First-principles data

SnSiGe2 (R3m) | DFT-PBE | density of states within about 0.2 eV of the Fermi level: 0.055 states/eV per atom
PtTe (R-3m) | rev-vdW-DF2 | density of states within about 0.2 eV of the Fermi level: 0.487 states/eV per atom | mean Fermi velocity: 7.723 10⁵ m/s
Ta2CSi (Pmmn) | DFT-PBE | density of states within about 0.2 eV of the Fermi level: 0.533 states/eV per atom
MnCoNi2 (Pmmm) | DFT-PBE (remark: not the ground state) | density of states within about 0.2 eV of the Fermi level: 0.920 states/eV per atom | mean Fermi velocity: 2.684 10⁵ m/s | spin polarisation near the Fermi level: -25.05 % | largest spin moment on one atom: 3.200 μB